Computed values

| formula | symmetry | system | method | remark | principal ⁹¹Zr hyperfine value (smallest in size) [MHz] | principal ⁹¹Zr hyperfine value (middle in size) [MHz] | principal ⁹¹Zr hyperfine value (largest in size) [MHz] |
|---|---|---|---|---|---|---|---|
| monoclinic ZrO$_{2}$ | P2$_{1}$/c, no. 14 | Nb–F defect pair (Nb$_{Zr}$–F$_{i}$), charge +1, spin 1/2, about C1 symmetry, nucleus: Zr with 7 O at 2.07 to 2.29 Å and 1 F at 2.25 Å, 2.22 Å from the atom with the most spin | HSE | a lower, rearranged state exists; the isotropic part is numerically unsure by about 3 MHz; the isotropic part lacks core polarization | 0.73 | 4.82 | 5.41 |